First-principles data

HSE06 ΔSCF on r²SCAN+rVV10 geometries gives a Zr atom (in C7H12NOZr; bonded to O, N and 5 C, and to 2 O of the surface) of the adsorbed product of the step O-Zr(C5H5)(NMe2)2* + H2O → O-Zr(C5H5)(NMe2)(OH)* + HNMe2 (earlier: ZrCp(NMe2)3 binds at O-H and loses NMe2 as HNMe2) on hydroxylated m-ZrO2(-111) slab with 4.5 bridge-bonded OH per nm² of surface (θ = 0.75 nm⁻²) (remark: its lab check passed, but had no case like this; the product may have lower forms; less sure for a transition metal in a compound) a Zr 3d5/2 relative binding energy (substrate line set to zero) of -0.31 eV.
scalar-relativistic r²SCAN gives an isolated pair of neutral Ni and Re atoms (lowest electronic state found, the interaction energy over the bare nuclei's repulsion) (remark: not checked against measurements; lacks spin-orbit coupling, which matters here) a screening function χ at an internuclear separation of 1.6 Å of 0.000218, a screening function χ at an internuclear separation of 1.8 Å of -3.58e-05 and a screening function χ at an internuclear separation of 2 Å of -0.000140.
optB88-vdW//rev-vdW-DF2 predicts that an adlayer of CoCp on Co(0001) (0.85 nm² cell) (remark: not checked against measurements; lies above a mixture of thinner and denser layers in rev-vdW-DF2) has an average formation energy per adsorbate with respect to solid Co, CH4 gas and H2 gas, 2.4 adsorbates/nm² of 5.28 eV.
r²SCAN gives indium phosphide (InP) (space group No. 216) (relaxed [100] tensile loading at a fixed hydrostatic pressure of 4 GPa, with the pressurized crystal as the stress and strain reference) a true stress at 15% tensile strain of 11.8 GPa, a true stress at 17.5% tensile strain of 14.1 GPa, a true stress at 20% tensile strain of 16.3 GPa, a true stress at 22.5% tensile strain of 18.4 GPa and a true stress at 25% tensile strain of 20.2 GPa.